Within r2SCAN+rVV10 with HSE06 band edges, the tetragonal MgF2 (100)/cubic CsHgF3 (100) heterojunction is found to have a band offset VBM(MgF2) − VBM(CsHgF3) of -2.59 eV and a band offset CBM(MgF2) − CBM(CsHgF3) of 4.71 eV. the α-CaF2 (110)/cubic SrN2O6 (110) heterojunction was studied in r2SCAN+rVV10 with HSE06 band edges, where its band offset VBM(CaF2) − VBM(SrN2O6) equals -0.928 eV and its band offset CBM(CaF2) − CBM(SrN2O6) equals 2.78 eV. the cubic Li2Te (111)/orthorhombic PbBr2 (001) heterojunction was studied in r2SCAN+rVV10 with HSE06 band edges, where its band offset VBM(Li2Te) − VBM(PbBr2) equals 1.88 eV and its band offset CBM(Li2Te) − CBM(PbBr2) equals 1.28 eV. Within r2SCAN+rVV10 with HSE06 band edges, the hexagonal GaN (10-10)/cubic ScN (100) heterojunction is found to have a band offset VBM(GaN) − VBM(ScN) of -1.23 eV and a band offset CBM(GaN) − CBM(ScN) of 1.04 eV.